First-principles data

| Formula | Space group | System | Method | Remark | Result | expt. |
|---|---|---|---|---|---|---|
| L1₂-ordered AgPd$_3$ | - | - | DFT (PBEsol) | - | mean density of states in a window of roughly ±0.2 eV centred on E$_F$ 1.030 states/eV per atom; direction-averaged Drude plasma frequency 6.635 eV; orientationally averaged ρλ figure of merit 6.325 10⁻¹⁶ Ω m² | - |
| ordered Si$_{0.5}$Sn$_{0.5}$ | #166 | - | DFT (PBEsol) | - | mean density of states in a window of roughly ±0.2 eV centred on E$_F$ 0.244 states/eV per atom | - |
| Sr2Pt2InSi | P4mm | - | DFT (PBEsol) | - | mean density of states in a window of roughly ±0.2 eV centred on E$_F$ 0.665 states/eV per atom; direction-averaged Drude plasma frequency 4.238 eV; in-plane Drude plasma frequency 4.697 eV; Drude plasma energy ħω_p along the c axis 3.122 eV; orientationally averaged ρλ figure of merit 14.25 10⁻¹⁶ Ω m²; basal-plane resistivity scaling figure of merit (ρ$_{0λ}$) 11.64 10⁻¹⁶ Ω m² | - |
| NbTa$_2$CN$_2$ | #6 | - | hybrid DFT (HSE06) | - | mean density of states in a window of roughly ±0.2 eV centred on E$_F$ 0.166 states/eV per atom; G$_H$ 186.3 GPa; Hill Young's modulus E$_H$ 465.7 GPa; ν$_{VRH}$ 0.250; polycrystalline longitudinal sound velocity 6.861 km/s; isotropic aggregate V$_S$ 3.960 km/s | - |
| SrMgAg | P4/nmm | - | DFT-LDA | - | mean density of states in a window of roughly ±0.2 eV centred on E$_F$ 0.637 states/eV per atom | - |
| NbTiGe | #129 | - | DFT-LDA | - | mean density of states in a window of roughly ±0.2 eV centred on E$_F$ 0.646 states/eV per atom | - |
| YC | R-3m | on the lattice of YB | DFT (r2SCAN) | - | mean density of states in a window of roughly ±0.2 eV centred on E$_F$ 0.480 states/eV per atom; average band velocity magnitude at E$_F$ 4.379 10⁵ m/s; direction-averaged Drude plasma frequency 4.623 eV; in-plane Drude plasma frequency 5.516 eV; Drude plasma energy ħω_p along the c axis 1.808 eV; orientationally averaged ρλ figure of merit 13.18 10⁻¹⁶ Ω m² | - |
| SrSb | #194 | same cell size and shape as CaSb | hybrid DFT (HSE06) | doubtful | mean density of states in a window of roughly ±0.2 eV centred on E$_F$ 0.276 states/eV per atom; average band velocity magnitude at E$_F$ 7.705 10⁵ m/s | - |
| CsCl-type PdMn | - | +2.4% equibiaxial strain in (001) | TM | not the ground state | mean density of states in a window of roughly ±0.2 eV centred on E$_F$ 0.426 states/eV per atom; spin polarization near the Fermi level -39.24 %; largest local magnetic moment (spin contribution) 3.963 μ_B; half-trace of the in-plane stress tensor (compression negative) 1.446 GPa | unstrained PdMn (CuAuI type, P4/mmm): ordered moment = 4.4 μB (for Mn, 298 K, neutron diffraction) |
| Pt$_3$Ag | #47 | - | vdW-DF-C09 | - | mean density of states in a window of roughly ±0.2 eV centred on E$_F$ 1.293 states/eV per atom; average band velocity magnitude at E$_F$ 2.958 10⁵ m/s | - |
| Ta5Cr | C2/m | +2% uniaxial strain along [001], other dimensions held | HSEsol | - | mean density of states in a window of roughly ±0.2 eV centred on E$_F$ 0.835 states/eV per atom; strain energy 5.968 meV/atom; tension-positive uniaxial stress 5.674 GPa | - |
| TaHf$_3$CN$_3$ | #71 | - | r2SCAN+SOC | - | mean density of states in a window of roughly ±0.2 eV centred on E$_F$ 0.274 states/eV per atom | - |
| WAs$_2$ (tungsten diarsenide) | #12 | +1% uniaxial strain parallel to [010] | DFT (r2SCAN) | - | mean density of states in a window of roughly ±0.2 eV centred on E$_F$ 0.371 states/eV per atom; strain energy 1.100 meV/atom; tension-positive uniaxial stress 1.895 GPa | - |
| RuMoNbTi | #216 | - | DFT (PBEsol) | - | mean density of states in a window of roughly ±0.2 eV centred on E$_F$ 0.761 states/eV per atom; average band velocity magnitude at E$_F$ 4.116 10⁵ m/s; G$_H$ 98.01 GPa; Hill Young's modulus E$_H$ 257.3 GPa; elastic constant C$_{11}$ 409.2 GPa; elastic constant C$_{12}$ 138.8 GPa | - |
| AlTa$_2$ | #69 | same cell size and shape as Mo$_2$Al | LDA (VWN) | - | mean density of states in a window of roughly ±0.2 eV centred on E$_F$ 0.763 states/eV per atom; average band velocity magnitude at E$_F$ 4.649 10⁵ m/s | - |
| Rh$_3$Sc$_2$Ca | #123 | same cell size and shape as CaSc$_2$Pt$_3$ | vdW-DF | - | mean density of states in a window of roughly ±0.2 eV centred on E$_F$ 0.444 states/eV per atom | - |
| SnIrSc | #216 | - | hybrid DFT (HSE06) | - | mean density of states in a window of roughly ±0.2 eV centred on E$_F$ 0.860 states/eV per atom; average band velocity magnitude at E$_F$ 4.495 10⁵ m/s; G$_H$ 37.27 GPa; Hill Young's modulus E$_H$ 102.0 GPa; elastic constant C$_{11}$ 193.1 GPa; elastic constant C$_{12}$ 96.59 GPa | - |
| Hf$_4$O | #221 | - | TASK | - | mean density of states in a window of roughly ±0.2 eV centred on E$_F$ 0.513 states/eV per atom | - |
| SrMgZnSi2 | I-4m2 | - | DFT (PBEsol) | - | mean density of states in a window of roughly ±0.2 eV centred on E$_F$ 0.277 states/eV per atom; G$_H$ 40.88 GPa; Hill Young's modulus E$_H$ 100.5 GPa; elastic constant C$_{11}$ 110.9 GPa; elastic constant C$_{12}$ 32.82 GPa; elastic constant C$_{13}$ 38.48 GPa | - |
| Ba2MgAl7 | P-4m2 | - | revTPSS | doubtful | mean density of states in a window of roughly ±0.2 eV centred on E$_F$ 0.280 states/eV per atom | - |
| Bi2Te3-type In2Te3 | R-3m | +2.4% uniaxial strain along [0001], other dimensions held | rVV10 | - | mean density of states in a window of roughly ±0.2 eV centred on E$_F$ 0.342 states/eV per atom; strain energy 2.544 meV/atom; tension-positive uniaxial stress 1.000 GPa | - |
| CaGa3Al4 | P4/mmm | - | DFT-LDA | - | mean density of states in a window of roughly ±0.2 eV centred on E$_F$ 0.298 states/eV per atom | - |
| Al$_3$Ta$_2$ | #12 | - | r2SCAN+SOC | - | mean density of states in a window of roughly ±0.2 eV centred on E$_F$ 0.392 states/eV per atom | - |
| HfZrCo4 | F-43m | - | DFT (r2SCAN) | - | mean density of states in a window of roughly ±0.2 eV centred on E$_F$ 1.266 states/eV per atom | - |